Calculated properties

PBEsol predicts that the (100) surface plane of tetragonal BaCoMnP2 (space group I-4m2) (slab thickness = 3.8 Å) has a near-Fermi-level density of states (DOS, window half-width ≈ 0.2 eV) of 0.768 states/eV per atom, a spin polarization around the Fermi energy of -54.62 % and a largest on-site spin moment of 3.056 μB.

HISS predicts that tetragonal Pt3Ti (space group I4/mmm) has a near-Fermi-level density of states (DOS, window half-width ≈ 0.2 eV) of 0.339 states/eV per atom and an average band velocity magnitude at EF of 5.869 10⁵ m/s.

PBEsol predicts that the (11-20) surface of Co2Ag2Cu (space group R3m) (4.0 Å film) has a near-Fermi-level density of states (DOS, window half-width ≈ 0.2 eV) of 0.912 states/eV per atom, a spin polarization around the Fermi energy of -66.98 % and a largest on-site spin moment of 1.929 μB.

PBEsol predicts that the (10-10) surface plane of trigonal In2NTi6 (space group P-3m1) (slab thickness = 5.1 Å) has a near-Fermi-level density of states (DOS, window half-width ≈ 0.2 eV) of 1.741 states/eV per atom.

MS-B86bl gives the (100) surface plane of orthorhombic B2CY (space group Pbam) (slab thickness = 13.4 Å) a near-Fermi-level density of states (DOS, window half-width ≈ 0.2 eV) of 0.181 states/eV per atom.

r2SCAN+SOC predicts that tetragonal CaInMg (space group P4/nmm) (remark: doubtful) has a near-Fermi-level density of states (DOS, window half-width ≈ 0.2 eV) of 0.408 states/eV per atom.

HSE06 gives the (100) surface plane of tetragonal Ge2Pd7Sc (space group I4/mmm) (slab thickness = 6.0 Å) a near-Fermi-level density of states (DOS, window half-width ≈ 0.2 eV) of 0.283 states/eV per atom.

HSEsol gives the (010) surface plane of orthorhombic La2Pd2Pt (space group Immm) (slab thickness = 13.3 Å) a near-Fermi-level density of states (DOS, window half-width ≈ 0.2 eV) of 0.587 states/eV per atom.

PBEsol gives trigonal HfN4Nb2V (space group P3m1) a near-Fermi-level density of states (DOS, window half-width ≈ 0.2 eV) of 0.244 states/eV per atom, a Hill shear modulus of 184.5 GPa, an E_Hill of 463.8 GPa, a c11 of 579.6 GPa, a c12 of 186.2 GPa and a c13 of 170.8 GPa.

r2SCAN gives a (0001) film of Hf2Se (ca. 12 Å thick) a near-Fermi-level density of states (DOS, window half-width ≈ 0.2 eV) of 1.232 states/eV per atom.

r2SCAN+SOC predicts that the (001) surface plane of monoclinic Ga2IrSc (space group P2_1/m) (slab thickness = 14.4 Å) has a near-Fermi-level density of states (DOS, window half-width ≈ 0.2 eV) of 0.511 states/eV per atom.

PBEsol gives the (100) surface plane of tetragonal LaNi2Si2 (space group P4/nmm) (slab thickness = 4.0 Å) a near-Fermi-level density of states (DOS, window half-width ≈ 0.2 eV) of 0.713 states/eV per atom.

optB88-vdW predicts that YAuSi (space group P63mc) (remark: doubtful: it relaxed to a cell whose proportions differ from the given one's by over 8%) has a near-Fermi-level density of states (DOS, window half-width ≈ 0.2 eV) of 0.443 states/eV per atom.

HSEsol gives TaSnSSe3 (space group Pm) a near-Fermi-level density of states (DOS, window half-width ≈ 0.2 eV) of 0.328 states/eV per atom.

SG4 gives the (10-11) surface plane of rhombohedral Co5Te6 (space group R-3) (slab thickness = 5.4 Å) a near-Fermi-level density of states (DOS, window half-width ≈ 0.2 eV) of 1.000 states/eV per atom.

HSE06 gives a (10-10) film of Mo2Zn (thickness ≈ 12 Å, indexed as {211} in the underlying cubic cell, W substituted for the outermost Mo) a near-Fermi-level density of states (DOS, window half-width ≈ 0.2 eV) of 0.570 states/eV per atom.

vdW-DF-cx predicts that the (001) surface of SrMg4 (space group I4/m) (10.6 Å film) has a near-Fermi-level density of states (DOS, window half-width ≈ 0.2 eV) of 0.676 states/eV per atom.

HSE06 gives TiV2WN2 (space group Imm2) a near-Fermi-level density of states (DOS, window half-width ≈ 0.2 eV) of 0.474 states/eV per atom.

HISS gives the (10-10) surface plane of hexagonal Cu4Ge2Ti3 (space group P-62m) (slab thickness = 21.2 Å) a near-Fermi-level density of states (DOS, window half-width ≈ 0.2 eV) of 0.333 states/eV per atom.

r2SCAN+rVV10 predicts that rhombohedral CoNi (space group R-3m) has a near-Fermi-level density of states (DOS, window half-width ≈ 0.2 eV) of 0.969 states/eV per atom, an average band velocity magnitude at EF of 3.378 10⁵ m/s, a spin polarization around the Fermi energy of -72.16 % and a largest on-site spin moment of 1.909 μB. In experiments on CoNi (Fm-3m), the ordered moment is 1.8 μB (for Co, neutron diffraction).

SOGGA predicts that the (100) surface plane of tetragonal AgPd2Sc2 (space group P4/mbm) (slab thickness = 11.0 Å) (remark: doubtful) has a near-Fermi-level density of states (DOS, window half-width ≈ 0.2 eV) of 0.704 states/eV per atom.

r2SCAN+SOC gives Nb5Mo4Ru (space group P4/mmm) a near-Fermi-level density of states (DOS, window half-width ≈ 0.2 eV) of 0.538 states/eV per atom.

HSE06 predicts that the (101) surface plane of tetragonal Mg4RhSc5 (space group P4/mmm) (slab thickness = 9.6 Å) (remark: doubtful) has a near-Fermi-level density of states (DOS, window half-width ≈ 0.2 eV) of 0.832 states/eV per atom.

HSE12s gives the (100) surface plane of triclinic Ca3Sr7 (space group P-1) (slab thickness = 11.1 Å) (remark: doubtful) a near-Fermi-level density of states (DOS, window half-width ≈ 0.2 eV) of 1.222 states/eV per atom.